Simulation summary

substitutional B on Si sites at the CoSi(001)/TiN(111) interface (B20 CoSi, Ti-terminated TiN), 1.15 nm² of interface per solute atom, surface cell ratio 6:15, relative rotation 0°, residual TiN strain 1.5% / -2.4%
functional: RPBE
remark: not checked against measurements; an idealized interface, with no sites tried inside the TiN; the interface was relaxed in a higher electronic state
segregation energy from a substitutional site in bulk CoSi (negative if bound) (most stable site): -1.06 eV